Computed values

| formula | symmetry | system | method | remark | result | experimental value |
|---|---|---|---|---|---|---|
| rhombohedral Ti2RhC | #166 | (11-20) facet, t_film = 5.9 Å | PBEsol | - | work function 3.67 eV | - |
| Au2CuSn4 | C2/m | (110) surface, 3.9 Å film | PBEsol | - | γ_surf 0.69 J/m2 | - |
| orthorhombic Ti2NbIn | #63 | (001) facet, t_film = 9.4 Å | AM05 | doubtful: it includes the strain energy of another functional's geometry | γ_surf 2.03 J/m2 | - |
| orthorhombic Mg3Ga | #59 | Sn-for-Ga substitution (SnGa), 1 of 8 replaced | HLE17 | - | density of states within about 0.4 eV of the Fermi energy 0.415 states/eV per atom | - |
| monoclinic K4ThO4 | #12 | - | r²SCAN | - | effective mass of electrons 0.74 mₑ | - |
| orthorhombic Zr7NbNi | #42 | - | PBEsol | - | theoretical electronic band gap 0.00 eV | - |
| monoclinic ordered Pb2CdTe0.5Se2.5 | #5 | - | HSE06 | - | theoretical electronic band gap 0.72 eV | - |
| monoclinic Sc3PdAg3O8 | #12 | Cd-for-Ag substitution (CdAg) (site 2 of 2), 1 of 6 replaced | PBEsol+DMFT | - | highest long-lived on-site d-electron moment in the paramagnetic (PM) phase 0.387 μB; maximum short-time (τ = 0) d-shell moment 1.143 μB | - |
| trigonal HfTaN2 | #164 | Sn-for-Hf substitution (SnHf), 1 of 9 replaced | r²SCAN | doubtful | substitution energy 4.04 eV | - |
| tetragonal LiVN2 | #122 | Zn-for-Li substitution (Zn_Li), 1 of 8 replaced | SCAN+rVV10 | doubtful: it includes the strain energy of another functional's geometry | substitution energy 1.32 eV | - |
| orthorhombic ordered Ba0.75Sr0.25 | #63 | neutral Sr vacancy (VSr), 32-atom supercell | PBEsol | - | density of states within about 0.4 eV of the Fermi energy 1.496 states/eV per atom | - |
| rhombohedral aluminum | #166 | (11-20) facet, t_film = 11.4 Å | SCAN+rVV10 | doubtful: it includes the strain energy of another functional's geometry | γ_surf 1.19 J/m2 | Al (Fm-3m): mean surface energy = 0.98 J/m² (solid-vapor surface) |
| cubic Mn4Ir7Ge6 | #229 | Mg-for-Mn substitution (MgMn), 1 of 8 replaced | HSE06 | not the ground state | density of states within about 0.4 eV of the Fermi energy 0.276 states/eV per atom; spin polarization ratio near the Fermi energy 48.71 %; M_tot per cell 33.24 μB; largest atomic spin magnetic moment 4.446 μB | - |
| cubic Ti3Sn | #221 | Si-for-Ti substitution (SiTi), 1 of 24 replaced | r²SCAN | - | substitution energy -0.25 eV | - |
| rock-salt InP | Fm-3m | Ag substituting for In, 12.5% Ag | r²SCAN | - | density of states within about 0.4 eV of the Fermi energy 0.438 states/eV per atom | - |
| monoclinic TiNb10 | #12 | (001) facet, t_film = 18.5 Å | HISS | doubtful: it includes the strain energy of another functional's geometry | γ_surf 2.71 J/m2 | - |
| rhombohedral MgCoO3 | #148 | (0001) facet, t_film = 4.5 Å | optPBE-vdW | - | net spin moment 0.20 μ_B/atom | - |
| monoclinic Ta3WS7Se | #8 | N-for-S substitution (NS) (site 6 of 7), 1 of 21 replaced | BEEF-vdW | - | substitution energy 1.39 eV | - |
| AlNbC2 | R-3m | (11-20) surface, 6.2 Å film | WC | doubtful | density of states within about 0.2 eV of the Fermi energy 0.181 states/eV per atom | - |
| hexagonal SnAt2 | #186 | - | r²SCAN | - | theoretical electronic band gap 1.28 eV | - |
| hexagonal ZrSeTe | #186 | ultrathin sheet, N = 5 layers | HSE06+D3(BJ) | - | theoretical direct gap E_g,dir 0.911 eV | - |
| orthorhombic Pt3Ag7 | #25 | (110) facet, t_film = 4.6 Å | HSE06 | - | theoretical electronic band gap 0.00 eV | - |
| rhombohedral ordered Ga0.75Al0.25P0.75Sb0.25 | #160 | (11-20) facet, t_film = 7.9 Å | HSE06 | - | VBM depth below vacuum 5.46 eV | - |
| tetragonal MgLaCu2Al | #119 | (100) facet, t_film = 8.3 Å | r²SCAN+SOC | doubtful | density of states within about 0.2 eV of the Fermi energy 0.804 states/eV per atom | - |
| orthorhombic TiWAg3Al3 | #47 | - | PBEsol | - | lattice constant a 3.960 angstrom; cell parameter along the b axis 4.104 angstrom; unit-cell parameter c 7.841 angstrom; density 8.291 g cm⁻³; average nearest-neighbour interatomic distance 2.754 angstrom; average bond length from W to its 12 closest atoms 2.802 angstrom | - |
| tetragonal SrZnSb2 | #139 | neutral Zn on the Sb site (ZnSb) (8-fold site), 40-atom supercell, referenced to the pure elements | PBEsol | - | defect formation energy 0.75 eV | - |
| PbPo | Fm-3m | (001) surface, 16.4 Å film | HSE06 | - | theoretical electronic band gap 0.78 eV | - |
| orthorhombic ordered LaPd2Ga1.5Al0.5 | #21 | Pt-for-Pd substitution (PtPd) (site 1 of 3), 1 of 12 replaced | MACE-MPA-0 (machine-learned potential) | doubtful: it relaxed to a cell whose proportions differ from the given one's by over 8% | substitution energy -0.37 eV | - |
| Ca2Rh3Pt | R-3m | Co substituting for Rh, 1 in 12 | PBEsol | - | substitution energy 0.62 eV | - |
| orthorhombic PdAg2 | #62 | neutral Ag vacancy (VAg) (site 2 of 2), 36-atom supercell | LDA | - | density of states within about 0.4 eV of the Fermi energy 0.385 states/eV per atom | - |
| orthorhombic Bi3SbS6 | #36 | - | N12 | - | direction-averaged hole mass m_h (harmonic mean) 1.513 mₑ | - |
| hexagonal V2CrB6 | #191 | (10-10) facet, t_film = 17.8 Å | PBEsol | - | work function 5.36 eV | - |